Task: estimate the Boltzmann equation in r2SCAN result for trirutile MgTa<sub>2</sub>O<sub>6</sub>.
Answer: wave-like tunneling fraction of the lattice thermal conductivity at 300 K calculated with r2SCAN 8.04 %, mean relative phonon linewidth at 300 K (r2SCAN) 3.1 % and mean κ<sub>lat</sub> at T = 300 K obtained by solving the phonon Boltzmann equation with r2SCAN force constants 6.78 W/(m·K)

Q: What does strained cells' stresses (r2SCAN+rVV10) give for HgZn3Se4 (Pmn21) (temperature: 600, bands: hse06, carriers: holes, doping: 19)?
A: The longitudinal modulus used as AMSET input is 96 GPa.

Task: estimate the HSE06 result for Li<sub>2</sub>GeTe<sub>3</sub> (Cmc2<sub>1</sub>).
Answer: theoretical band gap 1.50 eV

Q: What does r2SCAN, with a whole hole give for Lu<sub>2</sub>CI<sub>2</sub> (R-3m) (element: C, hole: whole)?
A: The first inflection point of the C K-edge with a full core hole is 284.6 eV, the position of the lowest-energy peak in the carbon K-edge X-ray absorption spectrum calculated with a full 1s core hole is 285.1 eV, the C K-edge XANES first-peak cross section (full core hole) is 2.796 Mb and the energy of the strongest C K-edge peak (full core hole) is 287.9 eV.

Task: estimate the r2SCAN+DMFT at 600 K with no U on the anions, paramagnetic, from the conductivity under 0.5 eV result for KIr<sub>2</sub>O<sub>6</sub> (potassium iridium oxide) (P-31m).
Answer: plasma energy ħω_p from σ<sub>1</sub>(ω) below 0.5 eV in dynamical mean-field theory 2.07 eV

Task: estimate the rev-vdW-DF2 result for SbTe5 (P2/m).
Answer: formation energy from the elements 0.02 eV/atom

Task: estimate the r²SCAN result for RbSn3 (P63/mmc).
Answer: theoretical band gap 0.00 eV

Task: estimate the r²SCAN result for BaCuSi2O6 (I4/mmm).
Answer: G-modulus 32 GPa and modulus of elasticity 84 GPa